At the PBE+SOC level, AuGa₂ (P-3m1, trigonal) (remark: doubtful) shows an average electron speed at the Fermi level of 10.75 10⁵ m/s.